Simulation summary

formula	space group	system	method	result
Mg2ScNbO6	R3	-	G0W0@r²SCAN	theoretical minimum direct gap minus fundamental gap from G0W0, excluding exciton binding 0.05 eV
monoclinic Fe6Co2Rh3Ga	P2/m, #10	double counting: fixed, bands: pbesol, kelvin: 600	PBEsol+DMFT at 600 K with a fixed double counting	smaller of the magnetic-ion shares of the valence and conduction band edge states in DMFT, taken as 0 when no gap exists or a wide band sets it 0.00 %; site-averaged persistent magnetic moment μ_Fe in DMFT 2.55 μ_B
tetragonal NiCu4P2	P4/mmm, #123	-	r²SCAN+rVV10	ΔE_f 0.03 eV per atom
orthorhombic W3Be4B4	Immm, #71	-	r²SCAN	ΔE_f -0.19 eV per atom